First-principles data

PET-OMAD-S (machine-learned potential) predicts that V3Mo3Sb2 (10-10) (R32) (film thickness 8.1 Å) has an E_surf of 2.16 J/m^2.
DFT-PBEsol gives CsRb2MgBr5 (100) (Immm) (film thickness 7.9 Å) an E_surf of 0.20 J/m^2.
hybrid DFT (HSE06) gives LaAu2ZnGa (100) (I-4m2) (film thickness 4.3 Å) (remark: doubtful: it includes the strain energy of another functional's geometry) an E_surf of 1.09 J/m^2.
DFT (r2SCAN) gives NaPrTiO4 (100) (P4/nmm) (film thickness 3.7 Å) an E_surf of 0.75 J/m^2.
DFT (r2SCAN) predicts that Y4ZnGa3 (010) (Imm2) (film thickness 6.4 Å) has an E_surf of 1.37 J/m^2.
HISS+SOC gives SrMgPdAg (11-20) (R3m) (film thickness 11.5 Å) (remark: doubtful: it includes the strain energy of another functional's geometry) an E_surf of 0.77 J/m^2.
PET-MAD-S 1.6 (machine-learned potential) predicts that the (100) surface of Cu2CdSiS4 (I-42m) (5.4 Å film) has an E_surf of 0.83 J/m^2.
MACE-MPA-0 (machine-learned potential) gives Co2WSi2 (100) (I4/mmm) (film thickness 5.3 Å) an E_surf of 2.30 J/m^2.
DFT-PBEsol gives VRu4Ge3 (100) (I4/mmm) (film thickness 4.2 Å) an E_surf of 1.71 J/m^2.
SevenNet-0 (machine-learned potential) gives MgSc2Hf (110) (P4/mmm) (film thickness 4.5 Å) an E_surf of 1.00 J/m^2.
SevenNet-l3i5 (machine-learned potential) gives wurtzite manganese monotelluride (11-20) (P63mc) (film thickness 4.4 Å) (remark: not the ground state) an E_surf of 0.24 J/m^2.
rVV10 predicts that Ca2ZrO4 (100) (Pbam) (film thickness 14.2 Å) (remark: doubtful: it includes the strain energy of another functional's geometry) has an E_surf of 1.65 J/m^2.
hybrid DFT (HSE06) gives the (001) face of Ag2S (disilver sulfide) (P212121) (film thickness 10.6 Å) (remark: doubtful: it includes the strain energy of another functional's geometry) an E_surf of 0.30 J/m^2.
DFT-PBEsol predicts that the (100) surface of Au3Ag2In2 (C2/m) (9.2 Å film) (remark: doubtful: the cells may differ in a second way, such as a distortion that only some of them made, so their differences needn't come from the stated change) has an E_surf of 0.96 J/m^2.
DFT-PBEsol predicts that PtAuCuIn (100) (I-4m2) (film thickness 4.0 Å) has an E_surf of 1.27 J/m^2.
BEEF-vdW gives In3Cu2Co2Sb3 (11-20) (P3m1) (film thickness 8.3 Å) (remark: doubtful: it includes the strain energy of another functional's geometry) an E_surf of 0.72 J/m^2.
hybrid DFT (HSE06) gives Au3Cu (311) (Pm-3m) (film thickness 3.6 Å) (remark: doubtful: it includes the strain energy of another functional's geometry) an E_surf of 0.96 J/m^2.
vdW-DF2 gives the (100) surface of Ta2MoGa2 (P4/mbm) (13.4 Å film) (remark: doubtful: it includes the strain energy of another functional's geometry) an E_surf of 1.70 J/m^2.
DFT (r2SCAN) predicts that Sr2CuFeO3S (100) (P4/nmm) (film thickness 7.7 Å) has an E_surf of 0.88 J/m^2.
DFT-PBEsol gives Sc3Zr (110) (P4/mmm) (film thickness 6.8 Å) an E_surf of 1.36 J/m^2.
PET-MAD-S 1.6 (machine-learned potential) predicts that the (100) surface of CaScPt2Al (I-4m2) (8.3 Å film) has an E_surf of 1.24 J/m^2.
r2SCAN+SOC predicts that SrPtGa3 (100) (I4mm) (film thickness 13.1 Å) (remark: doubtful: it includes the strain energy of another functional's geometry) has an E_surf of 0.98 J/m^2.
TM gives MgScCu2 (110) (Fm-3m) (film thickness 4.5 Å) (remark: doubtful: it includes the strain energy of another functional's geometry) an E_surf of 1.51 J/m^2.
hybrid DFT (HSE06) gives Cu2HgIn2S5 (010) (Cm) (film thickness 3.9 Å) (remark: doubtful: it includes the strain energy of another functional's geometry) an E_surf of 0.31 J/m^2.